DFT results

According to PBE0-D3(BJ), the gas-phase reaction CrO2Cl2 → CrO2Cl + Cl has a Cr-Cl bond length to the leaving ligand in the reactant of 2.103 Å, a total Mayer-Wiberg bond order to the leaving ligand of 0.87, a relaxed force constant of the bond that breaks of 286 N/m, a sum of Bader atomic charges over the leaving ligand in the reactant of -0.41 e and a bond snapping energy (electronic, unrelaxed fragments) of 312 kJ/mol.